Computed values

Calculations on a tungsten atom occupying a zinc lattice site (WZn) (site 2 of 3) in Zn₃Mo₂O₉ (zinc molybdenum oxide) (P2₁/m, no. 11) (substituted fraction x = 1/6) with optPBE-vdW yield a total spin magnetic moment of the cell of 1.998 μ_B and a largest on-site spin moment of 1.359 μ_B.
Calculations on a rhenium atom occupying a platinum lattice site (RePt) (site 2 of 3) in platinous sulfide (P4₂/m, no. 84) (substituted fraction x = 1/16) with BEEF-vdW yield a total spin magnetic moment of the cell of 0.999 μ_B and a largest on-site spin moment of 0.736 μ_B.